delta′-LiAl$_3$ [Pm$\bar{3}$m] by HSEsol => lattice parameter a 4.000 Å; vs observed: a = 4.01 Å (δ' (L1_2), precipitate in Al-Li alloys)